formula  symmetry  theory  remark  conduction-band effective mass [m_e]
BeZn3S4  No. 115  LDA  -  0.21
Mg2CdZn2Te5  No. 160  r2SCAN  -  0.14
SrLaKSSe2  No. 63  PBEsol  -  0.72
Li2ZnCdIn2Se6  No. 1  r2SCAN  -  0.18
ZnCdSn3O8  No. 8  AM05  -  0.23
Ba2LaTaS6  No. 148  r2SCAN+D3(BJ)  -  0.47
Li4HfS4  No. 121  r2SCAN  -  0.72
Cs2CaCdSb2  No. 115  N12  -  0.13
Rb2MnCl5Br  I4mm  PBEsol  doubtful  0.80
InSbO3  No. 160  MS-B86bl  -  0.42
YCuOTe  No. 129  HISS  -  0.96
PbBi2S4  No. 166  rVV10  -  0.21
LaPtAsO6  No. 149  PBEsol  doubtful  1.52
ordered Al0.5In0.5Se2  No. 12  r2SCAN+D3(BJ)  -  0.72
Ba2SrPbS4  No. 10  vdW-DF-cx  doubtful  0.48
K2MgSiS4  No. 121  r2SCAN  -  0.61
TlGeSbI6  No. 149  PBEsol  -  0.37
Na4Se3S  P3m1  PBEsol  -  0.28
MgZn3O2S2  No. 25  LDA  -  0.33
Cd3Sc3As3SeS2  Cm  r2SCAN  -  0.25
GaAl4As4Sb  No. 119  PBEsol  -  0.11
Ca3Se2Te  No. 164  PBEsol  -  0.36
K6H4IBr  No. 12  optB88-vdW  doubtful  0.57
InBiS4  No. 13  rSCAN  doubtful: the gap is so narrow that the bands may be inverted  0.27